First-principles data

formula & space group & system & functional & remark & result \\
\hline
Cd3Zn5Se4Te4 & Cm & Li substituting for Cd (site 1 of 3), 1 in 9 & r2SCAN & - & calculated E_LUMO − E_HOMO 0.000 eV \\
ordered AlP0.875As0.125 & Amm2 & neutral Al vacancy defect (VAl) (site 5 of 6), 32-site supercell & PBEsol & - & calculated E_LUMO − E_HOMO 0.000 eV \\
TlSe-type InGaTe2 & I4/mcm & Cu substituting for Ga, 1 in 8 & HSE06 & - & calculated E_LUMO − E_HOMO 0.000 eV \\
Ti2Pt2InBi & Fdd2 & Ir substituting for Pt, 1 in 8 & r²SCAN0 & - & calculated E_LUMO − E_HOMO 0.000 eV \\
CsB3H8 & Cmcm & C substituting for B (5-fold site), 1 in 18 & LDA & - & calculated E_LUMO − E_HOMO 0.826 eV \\
BaCaAu2Sb2 & P-3m1 & neutral Ba vacancy defect (VBa), 24-site supercell & HSE06 & - & calculated E_LUMO − E_HOMO 0.000 eV \\
In5Al2Sb7 & P1 & Pb atom occupying an In lattice site (PbIn) (site 1 of 3), 1 out of 10 & r2SCAN & - & calculated E_LUMO − E_HOMO 0.000 eV \\
InAl3N2P2 & Pm & - & LDA & - & calculated E_LUMO − E_HOMO 0.000 eV \\
LuNbN2 & P63/mmc & neutral Nb vacancy defect (VNb), 32-site supercell & r2SCAN & - & calculated E_LUMO − E_HOMO 0.000 eV \\
CdZn3STe3 & Pmm2 & Sb atom occupying a Te lattice site (SbTe) (next to 2 Cd and 2 Zn), 1 out of 12 & HSE06 & - & calculated E_LUMO − E_HOMO 0.409 eV; largest local magnetic moment (spin contribution) 0.277 μB \\
β-InSe & - & Au atom occupying an In lattice site (AuIn), 1 out of 16 & rVV10 & - & calculated E_LUMO − E_HOMO 0.000 eV \\
AgCuHgGeSe4 & I-4 & - & r²SCAN+D3(BJ)-ATM & - & calculated E_LUMO − E_HOMO 0.000 eV \\
CuHg2InSe4 & Cm & - & r2SCAN & - & calculated E_LUMO − E_HOMO 0.000 eV \\
MnPt2Se6 & - & neutral Se on the Pt site (SePt) in a sheet, 27-site supercell & sX-LDA & doubtful & calculated E_LUMO − E_HOMO 0.290 eV \\
In6AlAs6Sb & R3m & neutral As on the In site (AsIn) (site 3 of 6), 42-site supercell & r2SCAN & - & calculated E_LUMO − E_HOMO 0.144 eV \\
MgZr3O & Pm-3m & N substituting for O, 1 in 8 & HSE06 & - & calculated E_LUMO − E_HOMO 0.000 eV \\